Calculated properties

* InPdGd (space group #157), neutral vacant palladium site (9-fold site), vs. pure elements, 27 atoms/cell: HSE (remark: doubtful: it includes the strain energy of another functional's geometry) defect formation energy 2.3 eV
* PtScMg (space group #62), neutral vacant platinum site, vs. pure elements, 24 atoms/cell: HSE (remark: doubtful: it includes the strain energy of another functional's geometry) defect formation energy 3.2 eV
* CaSr2Ba8 (space group #2), neutral vacant strontium site, vs. pure elements, 33 atoms/cell: GGA-PBEsol defect formation energy 1.1 eV
* Al3AgSc4 (space group #47), neutral scandium-on-aluminum antisite defect (site 1 of 2), vs. pure elements, 32 atoms/cell: rMS-RPBEl (remark: doubtful: it includes the strain energy of another functional's geometry) defect formation energy 1.1 eV
* ordered ScAs0.5Sb0.5 (space group #194), neutral lithium interstitial defect, vs. pure elements, 32 atoms/cell: r²SCAN defect formation energy -0.2 eV
* Co2BaP2O8 (space group #148), neutral phosphorus-on-cobalt antisite defect, vs. pure elements, 52 atoms/cell: GAM (remark: doubtful: it includes the strain energy of another functional's geometry) defect formation energy 1.7 eV
* Ga7Ni5Sc (space group #5), neutral vacant nickel site (next to 6 Ga and 4 Ni), vs. pure elements, 26 atoms/cell: r²SCAN defect formation energy 1.5 eV
* BiSnAg2Au2 (space group #107), neutral tin-on-bismuth antisite defect, vs. pure elements, 30 atoms/cell: SG4 (remark: doubtful: it includes the strain energy of another functional's geometry) defect formation energy -0.2 eV